Simulation summary

Compound	Method	Remark	Refractive index	Birefringence	observed
trigonal selenium	PBE	of the electrons alone, at long wavelengths	3.08	0.813	refractive index 2.737 (trigonal, single crystal, at 1150 nm, in the basal plane, 296 K), size of the birefringence 1.04 (trigonal)